## surface-hydroxylated m-HfO2(-111) (2.3 OH_t and 2.3 OH_br per nm²), O atom (bonded to C, and to Hf of the surface; one of 2 alike) of intact adsorbed Cr(CO)6, coverage 0.76 per nm²
HSE06 ΔSCF on r²SCAN+rVV10 geometries results
remark: not checked against measurements; a bond of the surface opens
O 1s BE shift (reference: O attached to C in Cr(CO)6 vapor): -1.73 eV